Computed values

Q: What does r²SCAN give for Mn<sub>2</sub>Co<sub>3</sub>Ga (Cmmm, No. 65)?
A: The elastic shear modulus is 99 GPa and the tensile modulus is 248 GPa.

Task: estimate the revTPSS result for fcc Au.
Answer: magnetization M 0.00 Bohr magnetons per atom